First-principles data

Within r2SCAN, with independent particles, cubic perovskite strontium ferrate(IV) is found to have a film extinction coefficient at 248 nm of 0.43 and a film refractive index at 248 nm of 1.36. Within r2SCAN+rVV10, RbHfF5 (P21/c) is found to have a mass per unit volume of 5.83 g/cm³, a decomposition energy (negative if stable) of -22 meV atom⁻¹ and a crystal binding energy relative to isolated atoms of 5.61 eV atom⁻¹. Within r2SCAN+rVV10, the (11-2) K2S7Sb4 surface (C2/c, monoclinic) is found to have a surface energy of 0.33 J/m². Within HSE06+D3, β-lead(II) oxide (Pbcm, orthorhombic) is found to have a formation energy from the elements of -1.04 eV atom⁻¹. Experimentally, it has a formation enthalpy of -218.2 kJ/mol (yellow, 298.15 K). Cu2FeSnTe4 (I-42m) (temperature: 300) was studied in HSE06 (remark: without scattering by spins), where its lattice contribution to the thermal conductivity at 300 K, maximum over all directions (Boltzmann transport, HSE06) equals 7.89 W m-1 K-1, its direction-averaged LTC in the isotopically pure limit at 300 K (phonon BTE at the HSE06 level) equals 7.76 W m-1 K-1, its BTE-calculated a-axis lattice thermal conductivity κL at T = 300 K at the HSE06 level equals 7.89 W m-1 K-1, its phononic thermal conductivity κph parallel to the crystallographic b axis at 300 K from the BTE at the HSE06 level equals 7.89 W m-1 K-1 and its κL along c at 300 K (HSE06, phonon BTE) equals 7.15 W m-1 K-1. Within r2SCAN, GeSc4Te3 (P2/c, monoclinic) is found to have a second-highest principal plasma energy divided by the highest of 0.77, a flat-surface absorptance averaged over the solar spectrum of 62 %, a luminous transmittance in daylight (10 nm film) of 39 %, a plasmonic figure of merit −ε′/ε″ at 633 nm of 0.00, a reflectance R at λ = 633 nm of 37 % and a variation of reflectance R with polarisation at 633 nm of 3 points. Within r2SCAN+rVV10, the neodymium scandium bromide NdScBr3 (C2/m, monoclinic) is found to have a volume of 29.7 Å3/atom. Within Boltzmann equation in the hybrid HSE06, the magnesium zinc sulfide Mg2ZnS3 (Cc, monoclinic) is found to have a ratio of maximum to minimum directional lattice thermal conductivity at 300 K from the Boltzmann transport equation with HSE06 of 1.20, a HSE06 lattice thermal conductivity along the least conductive direction at 300 K of 11.6 W m-1 K-1, a mode-averaged relative phonon linewidth ⟨Γ/ω⟩ (HSE06 + BTE, 300 K) of 0.90 % and a mean phonon thermal conductivity at 300 K from Boltzmann transport with the HSE06 hybrid functional of 12.79 W m-1 K-1. Within r2SCAN, Ta3B2 (P4/mbm) is found to have a net magnetization of 0.00 μ_B/atom. the calcium rhenium nitride CaReN3 (C2/c, monoclinic) was studied in r2SCAN, where its net magnetization equals 0.00 μ_B/atom. the yttrium indium sulfide YInS3 (P21/m, monoclinic) was studied in HSE06, where its net magnetization equals 0.00 μ_B/atom. Within r2SCAN, a (210) slab of hafnium niobium arsenide HfNbAs (Pnma, orthorhombic) is found to have a surface energy of 1.76 J/m². the titanium tantalum carbide Ti2Ta2C3 (R-3m, rhombohedral) was studied in r2SCAN, where its volume equals 11.7 Å3/atom. NiPdSn2 (P21/m) was studied in HSE06, intrinsic part, bands filled at 300 K, where its intrinsic spin Hall conductivity calculated with HSE06 equals 188 ħ/e S/cm and its collinear spin Hall conductivity from HSE06 with spins parallel to the spin current equals 109 ħ/e S/cm. ZrSnO3 (R3m) was studied in r2SCAN, where its net magnetization equals 0.00 μ_B/atom. Within HSE06, GeSc2Te4 (R-3m, rhombohedral) is found to have a calculated Eg of 1.34 eV. PbBrF (P4/nmm) was studied in r2SCAN, where its calculated Eg equals 2.97 eV. Within r2SCAN, kusachiite (copper bismuth oxide) is found to have a calculated direct band gap of 1.42 eV. Within r2SCAN+U, the manganese protactinium oxide MnPa4O10 (I4/m, tetragonal) (remark: without scattering by electrons or spins; metallic, and in good metals electrons carry most of the heat; the lattice part leaves out scattering by electrons, so may be too high) is found to have an a-axis lattice thermal conductivity κ_lat at 300 K (r2SCAN+U, phonon BTE) of 4.88 W m-1 K-1, a b-axis κL at 300 K from the phonon BTE with r2SCAN+U of 4.88 W m-1 K-1, a c-axis lattice thermal conductivity at 300 K from the Boltzmann transport equation with r2SCAN+U of 5.46 W m-1 K-1, a largest principal value of the r2SCAN+U BTE lattice thermal conductivity tensor at 300 K of 5.46 W m-1 K-1 and an average κL at 300 K without isotope scattering (r2SCAN+U, phonon BTE) of 5.08 W m-1 K-1. A (213) slab of calcium cadmium tin arsenide CaCdSn2As4 (I-4, tetragonal) was studied in r2SCAN+rVV10, where its surface energy equals 0.63 J/m². Bi4Ta2O11 (P-1) was studied in r2SCAN, where its minimum direct band gap in r2SCAN (starting point of the model) equals 3.40 eV. the (110) COZr2 surface (C2/c, monoclinic) was studied in r2SCAN, where its work function Φ equals 3.25 eV. the cadmium beryllium telluride Cd3BeTe4 (P-43m, cubic) was studied in HSE06, where its calculated direct band gap equals 2.03 eV, its mass per unit volume equals 5.61 g/cm³ and its decomposition energy (negative if stable) equals 37 meV atom⁻¹. Within G₀W₀@r2SCAN, MoTe2 (P21/m) is found to have a τe at 2 eV (G₀W₀) of 7.6 fs, an electron IMFP at 2 eV (G0W0) of 1.5 nm, an electron IMFP at 5 eV (G0W0) of 1.3 nm, a hot-hole lifetime at 2 eV (G0W0) of 6.3 fs and an inelastic mean free path (IMFP) of 2 eV holes from G₀W₀ of 1.4 nm.